{"formula": "α-cristobalite SiO2(101) with 4.9 single silanols per nm²", "case": "band of the Hf-O stretch of OH bonded to Hf (mixed with the bend of OH bonded to Hf; the lower in wavenumber of 2 such; one mode per cell) at the reacting site before the step Hf-O-H* + SiMe3(NMe2) → Hf-O-SiMe3* + HNMe2 (earlier: HfCl4 binds at O-H and loses Cl as HCl, then H2O replaces the grafted group's Cl with OH, releasing HCl (three times)), 1.6 nm² cell", "xc": "PBEsol", "remark": "not checked against measurements; less sure, as it couples to atoms that were held", "infrared band strength per cell for out-of-plane polarisation [km/mol]": 0.7}
{"formula": "W(110) with a 0.5 ML p(2×1) O overlayer in threefold hollow sites", "case": "reaction InMe3 → InMe2* + Me* (dissociative adsorption), 1.13 nm² supercell", "xc": "r2SCAN+rVV10", "remark": "this method missed its lab check on barriers; a barrierless path may exist", "Ea (relative to the adsorbed state) [eV]": 0.01, "ΔE‡ measured from the infinitely separated reactants [eV]": -0.89, "reverse reaction barrier [eV]": 1.00, "energetic span δE, max(Ej − Ei) with state j after state i [eV]": 0.01}
{"formula": "thermal ALD of NiSi on Ni/Si-terminated NiSi(111) from Ni(dmap)2, then SiH3CH3", "case": "doses: 10 Pa for 2 s then 100 Pa for 10 s, with 5 s purges, dmap: 1-dimethylamino-2-propoxide", "xc": "a mean-field microkinetic model on RPBE//rev-vdW-DF2 (worse than guessing on published processes)", "remark": "this model missed its lab check; the precursor already loosens a ligand as it lands; the model has no sink for the precursor's carbon, so any that stays limits growth; saturation is unsure, as dense layers rebuild the surface; no growth of NiSi, with solid C favoured; that may be false, as this functional puts deposition too far uphill", "net growth per cycle of nickel at a deposition temperature of 200 °C [atoms/nm²]": 0.00, "net growth per cycle of silicon at a deposition temperature of 200 °C [atoms/nm²]": 0.00, "net growth per cycle of silicon at a deposition temperature of 300 °C [atoms/nm²]": 0.011}
{"formula": "RhAl", "sg": "Pm-3m", "case": "Br trapped at a vacancy of Rh, Br next to 8 Al and 6 Rh", "xc": "r2SCAN", "energy quantum of the softest of the three localised bromine vibrations with the host held fixed [meV]": 14, "Br LVM energy (middle of 3 modes, fixed host) [meV]": 14, "energy of the highest of the three local vibrational modes of Br in a frozen host lattice [meV]": 14}
{"formula": "the gas-phase insertion Ta(CH3)3Cl2 + GeH2 → Ta(GeH2CH3)(CH3)2Cl2", "xc": "transition-state theory with Eckart tunneling on ωB97M-V//ωB97X-D3(BJ)", "remark": "this method missed its lab check on rates; part of the path wasn't followed, so the barrier may be higher; overstated, as the saddle lies below the reactants; may be far slower at low pressure", "log10 P_rxn (per collision, T = 100 °C, high-pressure limit)": -3.3, "log10 P_rxn (per collision, T = 200 °C, high-pressure limit)": -3.5, "log10 P_rxn (per collision, T = 300 °C, high-pressure limit)": -3.7, "log10 P_rxn (per collision, T = 400 °C, high-pressure limit)": -3.7}
{"formula": "an O vacancy near the interface of monoclinic ZrO2(001) on amorphous SiO2", "case": "6.2 Å into the amorphous SiO2 from interface 2, at a site bonded to 2 Si, Fermi level at the VBM of monoclinic ZrO2, against O2 molecules", "xc": "HSE06", "remark": "one site in one model; includes a wider rearrangement of the stack; not converged with the cell's size; not checked against measurements", "defect formation energy E_f for q = +2 [eV]": 0.07}
{"formula": "oxygen interstitial close to the amorphous HfO₂/amorphous InGaZnO₄ interface", "case": "6.1 Å into the amorphous InGaZnO4 from interface 1, bonded to 1 In + 1 O + 1 Zn at charge 0, bonded to 3 Ga + 1 In at charge -2", "xc": "HISS", "remark": "one site in one model; a metastable level in HSE06; the same calculation in HSE06 missed its lab check", "Et − Ev (-1/-2), a-InGaZnO₄ [eV]": 1.67}
{"formula": "4H-SiC", "sg": "P63mc", "case": "S on C's site next to interstitial F, 4H polytype, charge +1, Cs symmetry", "xc": "r2SCAN", "remark": "further local modes may be missing", "interatomic distance d_F–Si from the defect F, averaged over 3 adjacent Si atoms [Å]": 1.924, "total spin magnetic moment [Bohr magnetons]": 0}
{"formula": "monoclinic HfO2", "sg": "P21/c", "case": "N on O's site next to Ta on Hf's site, in its lowest form at each charge", "xc": "r2SCAN", "remark": "the pair may not be bound; the supercell may bias an open shell's anisotropy; not checked against measurements", "∂E^f/∂ε_biax, (001) plane, tensile ε > 0, q = +3, EF = VBM [meV/%]": 38, "first derivative of the defect formation energy with respect to tensile strain, [100] uniaxial stress, q = +3, Fermi level pinned at the top of the valence band [meV/%]": 53}
{"formula": "a single Rh adatom on Au(100)", "xc": "RPBE", "remark": "the same calculation in r2SCAN+rVV10 missed its lab check on metal adatoms; the adatom is metastable, as it's lower once it enters or rearranges the surface; functionals disagree on its spin", "energy of adsorption from the free atom (negative for stable adsorption) [eV]": -3.280}
{"formula": "reaction Al(N(CH3)2)2* + ZrCpCl3* → Al(N(CH3)2)2Cl* + ZrCpCl2* on Al-terminated D023-ZrAl3(110)", "xc": "optB88-vdW//rev-vdW-DF2", "remark": "this method puts whole depositions too far uphill", "ΔEr (each adsorbed species calculated separately) [eV]": -0.61}
{"formula": "vitreous ZnSnO₃", "case": "reaction Sn-O + H2 → Sn-H + H-O of one molecule with one Sn-O bond, at a 2 Å scissile bond chosen as representative, where the attacked tin has 5 O ligands and the leaving oxygen binds 2 Sn and 1 Zn at 126° and 132° to the bond", "xc": "transition-state theory on r2SCAN+rVV10", "remark": "not checked against measurements; a learned potential made the glass; the search is unsure in glasses with a metal; reducing the cations instead may be far more favourable; the attacked bond doesn't fully break; no tunnelling or back reaction", "intrinsic rate constant at 400 °C with the molecule in place at the bond (log10 of the value in s⁻¹)": 4.6, "log10 of the reaction rate per bond in s⁻¹ at 400 °C, in equilibrium with the gas at 1 bar": -4.8, "intrinsic rate constant at 900 °C with the molecule in place at the bond (log10 of the value in s⁻¹)": 7.9, "log10 of the reaction rate per bond in s⁻¹ at 900 °C, in equilibrium with the gas at 1 bar": 0.1}
{"formula": "zinc blende cadmium(II) telluride", "sg": "#216", "case": "(In_Cd + Cl_Te) complex, charge 0, C3v symmetry, local vibrational mode: the only one, 2-fold degenerate", "xc": "PBEsol at r2SCAN's lattice", "remark": "may lie within the host's longitudinal optical band", "harmonic vibrational frequency (64-site supercell, single k-point) [1/cm]": 154}
{"formula": "HfSSe (S-Hf-Se from the bottom) on HfSe₂ bilayer in AbC CbA stacking", "case": "sites labeled bottom to top, uppercase for anions and lowercase for cations, strained to the same lattice parameter", "xc": "rev-vdW-DF2", "remark": "not checked against measurements; sensitive to the choice of valence shells", "E_tot − E_tot(AbC AcB stacking) [meV per unit cell]": 62.00, "van der Waals gap (distance between facing atomic planes) [Å]": 3.559}
{"formula": "free monolayer of h-BN", "case": "one impact of a neutral 25 eV F atom, incident along the normal, aimed at a point 0.1 Å from the highest B atom, on a line that passes 0.10 Å from B at the top and 1.38 Å from N at the top, slab at 0 K", "xc": "r2SCAN molecular dynamics", "remark": "one trajectory, not a mean", "maximum depth d_max of F below the topmost host atom (negative above it) [Å]": -0.82, "nearest approach of the impinging particle to any boron atom [Å]": 0.92, "nearest approach of the impinging particle to any nitrogen atom [Å]": 1.70, "peak recoil kinetic energy of any single B atom in the slab [eV]": 15.61, "peak recoil kinetic energy of any single N atom in the slab [eV]": 2.50}
{"formula": "amorphous hydrogenated silicon-rich nitride (SiN:H) with 13 atomic percent hydrogen (simulation cell Si₅₂N₅₆H₁₆)", "case": "reaction Si-H + HCl → Si-Cl + H2 of one molecule with one Si-H bond, at one 1.5 Å bond picked for a low transition state and for a low product, with the attacked Si bonded to 1 H, 2 N and 1 Si, and the leaving H to 1 Si", "xc": "r2SCAN+rVV10", "remark": "the glass is a bond-switching model", "ZPE correction to the energy of the reactant complex (relative to the isolated molecule and pristine glass) [eV]": 0.04, "ΔZPE‡ relative to the separated gas molecule and glass host [eV]": -0.01, "ZPE of products minus ZPE of reactants (free gas and empty glass as reactants, by-product removed to the gas phase) [eV]": -0.10}
{"formula": "alpha-tin(II) oxide", "case": "v_O defect, total magnetic moment 0 μB for q = +2 and 1 μB for q = +1", "xc": "HSE06 + one-dimensional multiphonon theory", "remark": "one charge is never the lowest (negative U); the carrier changes its orbital on the way; from an extrapolated curve; near or past the s-wave limit, so it only shows fast capture; such values missed their lab check badly, and real capture can be far faster", "electron capture cross section by direct multiphonon emission at 300 K for the defect in charge state +2 [cm²]": 1.5e-13, "electron capture cross section by direct multiphonon emission at 150 K for the defect in charge state +2 [cm²]": 1.2e-13, "electron capture cross section by direct multiphonon emission at 450 K for the defect in charge state +2 [cm²]": 1.4e-13, "direct multiphonon rate coefficient for electron capture at T = 300 K into the defect with initial charge q = +2 [cm³/s]": 3.1e-06, "Eσ for electron capture near 300 K, initial charge state q = +2 [eV]": 0.00}
{"formula": "wurtzite Al₀.₆₇Sc₀.₃₃N alloyed with Zn and Hf at 2.08% and 2.08% of the cation sites, respectively", "case": "zero stress, one Al₃₀Sc₁₆HfZnN₄₈ special quasirandom structure (SQS)", "xc": "r2SCAN+rVV10", "average bond length of Al [Å]": 1.907}
{"formula": "zinc-blende GaAs", "sg": "F-43m", "case": "interstitial C, net spin 2 μB at charge 0 and 1 μB at charge -1", "xc": "r2SCAN", "remark": "the spin is unsure; such values missed their lab check", "Franck–Condon shift dFC in charge state 0, from the geometry of charge state -1 [eV]": 0.35, "Franck–Condon shift dFC in charge state -1, from the geometry of charge state 0 [eV]": 0.45}
{"formula": "gas-phase dissociative ionization e⁻ + SbCl2(NEt2) → SbCl2⁺ + NEt2 + 2 e⁻", "xc": "CCSD(T)//ωB97X-D3(BJ)", "remark": "not checked against measurements", "0 K thermochemical threshold energy [eV]": 10.76}
{"formula": "one added water molecule (whole or as two hydroxyls) in amorphous In-Ga-Zn oxide (In:Ga:Zn = 2:1:2)", "case": "Fermi level at the conduction band minimum, against water vapour", "xc": "HISS", "remark": "a learned potential made the glass; not checked against measurements, and a related check on crystals missed; without dispersion", "SD of ΔHf over void-adjacent sites, q = 0, 2 OH [eV]": 0.36}
{"formula": "(0001) LaF₃ surface", "case": "ligand transfer F* + Ga(CH3)3 → CH3* + GaF(CH3)2, which hands CH3 to a top La atom (originally bonded to 9 F), 1.33 nm² supercell", "xc": "ωB97M-V//r2SCAN+rVV10", "remark": "not checked against measurements", "E_ads of the reactant prior to reaction (more negative = stronger binding) [eV]": -1.07, "energy of reaction from the isolated reactants to the adsorbed products, without desorption [eV]": 0.64}
{"formula": "a-InZnO (In:Zn = 1:3)", "case": "O atom (neighbours Zn at 1.87 Å (which has 3 O), Zn at 1.94 Å (4 O), Zn at 2.03 Å (4 O), Zn at 2.04 Å (4 O); 2.04 Å from the defect) at an O vacancy holding one H (charge 0; as H on metal; the missing O was bonded to 4 Zn; nearest metals Zn at 1.9 Å, Zn at 2.1 Å, Zn at 2.1 Å, Zn at 2.7 Å and Zn at 3.3 Å)", "xc": "HSE06 on r2SCAN geometries", "remark": "a learned potential made the glass; the structure isn't a minimum in HSE06; it may ionize in a larger cell; this form is never the stable one in HSE06", "integrated s spin density within the atom's PAW sphere [electrons]": 0.004, "p spin population ρp inside the atom's PAW sphere [electrons]": 0.035}
{"formula": "SiN(CH3)2 adsorbed on Sc/Si-terminated ScSi(010) (axes c < a < b)", "xc": "rev-vdW-DF2", "nearest surface Sc distance from adsorbate N [Å]": 2.32, "shortest bond from adsorbate Si to surface Si [Å]": 2.32, "nearest surface Sc distance from adsorbate Si [Å]": 2.86, "d_C–N of the adsorbed species [Å]": 1.48, "d_N–Si of the adsorbed species [Å]": 1.92}
{"formula": "wurtzite gallium mononitride", "case": "(Fe_Ga + B_Ga) complex, total magnetic moment 4 μB for q = +1 and 5 μB for q = 0", "xc": "HSE06", "remark": "may be a broken-symmetry spin state", "generalized coordinate change ΔQ, charge states +1/0 [amu^½ Å]": 3.91, "largest single-atom relaxation between charge states +1 and 0 [Å]": 0.56}
{"formula": "pristine Ta(110)", "case": "ordered monolayer of the thiol C11H22S (R-SH → RS* + ½ H2, R = undec-10-enyl), 3.72 molecules/nm², 2 per cell", "xc": "r2SCAN+rVV10 on rev-vdW-DF2 geometries", "remark": "not checked against measurements", "grafting energy per molecule from the vapour onto the ungrafted surface (favourable when negative) [eV]": -3.93, "Φ_bare [eV]": 5.00}
{"formula": "a-InZnO (In:Zn = 1:5)", "case": "Zn atom (bonded to 4 O; 3.37 Å from the defect) at interstitial H (charge -1; as H on metal; nearest metals Zn at 1.6 Å, Zn at 1.7 Å, Zn at 2.4 Å, Zn at 2.5 Å and In at 3.1 Å)", "xc": "r2SCAN", "remark": "not checked against measurements; a learned potential made the glass; usually not the lowest form at this charge; without the cell's charged background, about 0.2 eV higher per unit of positive charge; with the core hole its sign may differ", "Zn 1s binding energy shift in the initial-state approximation, relative to the Zn mean in the pristine film [eV]": -0.03, "change in the atom's initial-state Zn 1s binding energy on introducing the defect [eV]": 0.08}
{"formula": "N/ZrSi₂(021) (Si-terminated surface)", "case": "axes c < a < b, the most weakly bound atom of an adsorbed layer of 4.9 N atoms/nm² (3 per cell), with the others left on the surface, most stable site", "xc": "rev-vdW-DF2", "N local vibrational mode (LVM) frequency, lowest of three, host frozen [1/cm]": 322, "intermediate frequency among the three frozen-host vibrational modes of the nitrogen atom [1/cm]": 370, "wavenumber ν̃ of the highest of three localised nitrogen vibrations in a static lattice [1/cm]": 772}
{"formula": "regular C-C bond plus Cl near the SiO₂-on-4H-SiC interface, polar faces, model 4", "case": "in the 4H-SiC, 1.1 Å away from interface 1 with SiO₂, Si face (0001)", "xc": "HSE06", "remark": "one site in one model; the passivant doesn't stay bonded at the defect; the defect moves or rebonds away from this site; not checked against measurements", "binding energy of Cl relative to a free Cl atom (positive if bound), charge state 0 before and after binding [eV]": -0.12}
{"formula": "argutite (germanium(IV) oxide)", "case": "Hᵢ defect, charge state +1, free-carrier scattering neglected, defect concentration 1 × 10²⁰ cm⁻³, directionally averaged", "xc": "r2SCAN + T-matrix and Boltzmann transport", "remark": "this method missed its lab check on dopants that give free carriers; the defect's scattering is probably a little low", "phonon thermal conductivity at 300 K including only the defect's force-constant perturbation and not its mass [W m⁻¹ K⁻¹]": 49.1}
{"formula": "wurtzite GaN with 4.17% of the anions replaced by As", "case": "relaxed lattice, Ga₄₈N₄₆As₂ simulation cell, single ferroelectric domain", "xc": "LDA", "remark": "not checked against measurements", "C11 [GPa]": 346, "C12 [GPa]": 131, "C13 [GPa]": 95, "C33 [GPa]": 389, "C44 [GPa]": 91}
{"formula": "the transition state of the gas-phase ligand exchange Ru(C2H5)Cp(CO)2 + SiH(CH3)3 → RuHCp(CO)2 + Si(CH2CH3)(CH3)3", "case": "singlet path", "xc": "ωB97X-D3(BJ)", "bond-breaking Ru···C distance [Å]": 2.22, "MBO of the breaking Ru–C bond": 0.44, "bond-breaking Si···H distance [Å]": 2.49, "MBO of the breaking Si–H bond": 0.07, "interatomic distance R(Ru-H) of the incipient bond [Å]": 1.54, "forming-bond Ru-H Mayer BO": 0.86}